Computed values

Formula & System & Theory & Vertical ionization energy from occupied level 7 (counted from the HOMO, degenerate levels as one) [eV] & Vertical ionization energy from occupied level 8 (counted from the HOMO, degenerate levels as one) [eV] & Vertical ionization energy from occupied level 9 (counted from the HOMO, degenerate levels as one) [eV] & Vertical ionization energy from occupied level 10 (counted from the HOMO, degenerate levels as one) [eV] & Vertical ionization energy from occupied level 11 (counted from the HOMO, degenerate levels as one) [eV] & Vertical ionization energy from occupied level 12 (counted from the HOMO, degenerate levels as one) [eV] \\
\hline
gaseous SiCl3(NSi2H6) & name: trichloro(disilylamino)silane & G0W0@ωB97X-D3(BJ)//ωB97X-D3(BJ) & 13.8 & 13.8 & 15.1 & 17.1 & 18.8 & 18.9 \\